{"compound": "manganese(II) sulfide", "space_group": "I-4m2", "method": "r2SCAN+rVV10", "largest on-site spin moment [Bohr magnetons]": 4.238, "observed": "MnS (α, Fm-3m): ordered moment 5 μB (for Mn, 4.2 K)"}
{"compound": "NbHfCN", "space_group": "R3m", "system": "uniaxial [1-100] strain of +1.5%", "method": "r²SCAN", "lattice parameter along the a axis [Å]": 3.216, "unit-cell parameter c [Å]": 15.63, "ρ [g/cm³]": 10.68, "avg. NN distance rNN [Å]": 2.240, "shortest N nearest-neighbour distance [Å]": 2.269, "longest N bond length in the first coordination shell [Å]": 2.308}
{"compound": "Hg2TeS", "space_group": "Fmmm", "system": "at 4 GPa", "method": "PET-OMat-S (machine-learned potential)", "mean atomic volume [A^3/atom]": 25}
{"compound": "YBaAs", "space_group": "I4/mmm", "system": "under biaxial strain of +1% in the (110) plane", "method": "PBEsol", "DOS near EF (about ±0.2 eV) [states/eV per atom]": 1.051}
{"compound": "ordered WS0.5Se1.5", "space_group": "P3m1", "system": "uniaxially strained by -1.5% along [1-100], zero transverse strain", "method": "PBE+D3(BJ)", "frequency of the lowest Γ-point optical mode (negative values denote imaginary frequencies) [cm-1]": 28.37, "average high-frequency dielectric constant": 12.86, "polarization-averaged long-wavelength refractive index": 3.586}
{"compound": "lanthanum monotelluride", "space_group": "P6_3/mmc", "method": "SCAN", "remark": "doubtful", "⟨vF⟩ [10⁵ m/s]": 3.313}
{"compound": "InCu2Au2", "space_group": "P3m1", "method": "PBEsol", "lattice parameter along the a axis [Å]": 2.897, "unit-cell parameter c [Å]": 22.00, "ρ [g/cm³]": 13.21, "avg. NN distance rNN [Å]": 2.679}
{"compound": "Zn3CdSn2O8", "space_group": "Pm", "system": "-1.2% uniaxial strain along [001]", "method": "PBEsol", "longest Cd bond length in the first coordination shell [Å]": 2.300, "average strain perpendicular to the loading direction [%]": 0.312}
{"compound": "Al2ScLuO6", "space_group": "Fm-3m", "method": "MACE-MPA-0 (machine-learned potential)", "bulk modulus K [GPa]": 208}
{"compound": "platinum diselenide", "system": "sheet", "method": "PBE", "ionisation energy [eV]": 5.7}
{"compound": "Bi3Al2In", "space_group": "P3m1", "method": "revPBE+D3", "mean atomic volume [A^3/atom]": 35}
{"compound": "MoZn2NiO6", "space_group": "R3", "method": "PBE+U", "ΔHf [eV per atom]": -1.7}
{"compound": "Fe3SeO6", "space_group": "R3", "system": "fixed Fe3SO6 cell", "method": "r²SCAN", "avg. NN distance rNN [Å]": 1.846, "mean distance between the selenium site and the 3 closest atoms [Å]": 1.780}
{"compound": "HgCd5Te6", "space_group": "P3m1", "method": "LAK", "harmonic average of the effective mass of holes over crystal directions [m₀]": 0.203}
{"compound": "Pt3SSe3Te2", "space_group": "P3m1", "method": "optB88-vdW", "remark": "doubtful", "DOS near EF (about ±0.2 eV) [states/eV per atom]": 0.304}
{"compound": "FeLiS2", "space_group": "C2/m", "system": "under biaxial strain of +3% in the (001) plane", "method": "PBEsol", "net magnetization [μ_B/atom]": 0.0}